Crystal, Space group, Functional, Result
YCo₄Ga₈, "I4/mmm, No. 139", DFT (r2SCAN), largest spin moment within a sphere 1.09 μB; best other order less best altermagnet -0.6 meV per magnetic atom
Ba2NdMoO6, C2/m, r2SCAN+U, "electrons per atom (filled shells, Ba 5p) 5.9; band centre from the valence band top (filled shells, Ba 5p) -12.40 eV; electrons per atom (filled shells, Nd 5d) 1.3; band centre from the valence band top (filled shells, Nd 5d) -3.77 eV; electrons per atom (filled shells, Mo 4d) 3.4; band centre from the valence band top (filled shells, Mo 4d) -4.75 eV"